compound & space group & case & method & remark & result \\
\hline
wurtzite GaN doped with 4.17% Yb on the cation sites & - & 0 GPa, one Ga$_{46}$Yb$_2$N$_{48}$ quasirandom supercell, spatially uniform +P to −P switching through P6_3/mmc & LDA & the same calculation in r2SCAN+rVV10 missed its lab check; real films switch at far lower fields & intrinsic coercive field from the maximum slope of the switching path, forward 39.1 MV/cm; intrinsic coercive field for backward switching, from the steepest slope of the energy path 39.1 MV/cm \\
the gas-phase dissociation Ta(NtBu)H → Ta(NtBu) + H & - & - & B2GP-PLYP-D3(BJ)//ωB97X-D3(BJ) & not checked against measurements; a ground state's spin is unsure; lacks the spin-orbit correction & bond dissociation energy (BDE) at 0 K 2.58 eV \\
Os & P6$_3$/mmc & point defect H$_\text{i}$, lowest-energy site, H coordinated by 6 Os, relative to gas-phase H$_2$ & PBEsol on rescaled r2SCAN geometries & - & solution energy without ZPE correction 0.71 eV; ZPE-corrected solution energy (ZPE from r2SCAN) 0.75 eV \\
clean C54-TiSi$_2$(001) & - & reaction HfCl4 → HfCl3* + Cl* at a full inhibitor layer of aniline (bound by aniline → C6H6N* + H*; 4.5 per nm²), cell footprint 1.57 nm² & optB88-vdW//r2SCAN+rVV10 & not checked against measurements; the inhibitors move aside, over an unknown barrier; the slab has a lower form & adsorbed-product state energy with respect to the isolated reactants 1.51 eV \\
O vacancy near the interface of SiO$_2$ on the polar faces of GaN & - & interface 1, GaN (0001) (Ga face)/amorphous SiO$_2$, d = 0.7 Å into the SiO$_2$ & r2SCAN & one site in one model; shallow levels aren't counted & thermodynamically stable charge state for E$_F$ at the GaN valence band maximum 2 e; stable charge q at the GaN conduction-band edge Fermi level position 0.00 e \\
C$_2$H$_2$* on ScSi(010) (Sc/Si termination, cell with c < a < b) & - & - & rev-vdW-DF2 & this method missed its lab check on binding energies; the program warned about an electronic state & adsorption free energy in the harmonic approximation at 200 °C and 10 Pa -0.85 eV; adsorption free energy in the harmonic approximation at 300 °C and 10 Pa -0.59 eV; adsorption free energy in the harmonic approximation at 400 °C and 10 Pa -0.33 eV \\
hafnon (HfSiO$_4$) & - & interstitial indium (In$_\text{i}$) diffusion, path: the lowest for long-range travel along one line, charge +3 & r2SCAN & a rival form or path lies close; not checked against measurements & ΔP$_{min}$, lowest principal value of the transition-state elastic dipole tensor less the orientational average of the ground-state one (P > 0 for expansion) -21.3 eV; middle eigenvalue of ΔP = P$_{saddle}$ − ⟨P$_{ground}$ state⟩, with ⟨ ⟩ the average over orientations (positive for lattice expansion) 4.8 eV; maximum eigenvalue of the elastic dipole difference P$_{saddle}$ − ⟨P$_{gs}$⟩, with ⟨ ⟩ the average over orientations (positive = expansive) 6.6 eV \\
α-cristobalite SiO2(101) with 4.9 single silanols per nm² & - & gain peak (mostly the symmetric C-H stretch of CH3 bonded to N) in the infrared difference spectrum (after less before, reacting groups only, field normal to the surface, 20 cm-1 line width) of the step O-H* + Mo(NtBu)2(NMe2)2 → O-Mo(NtBu)2(NMe2)* + HNMe2, 1.6 nm² cell & r2SCAN+rVV10 & such values missed their lab check in r2SCAN+rVV10; the product may have lower forms & harmonic normal-mode frequency 2962 cm^-1 \\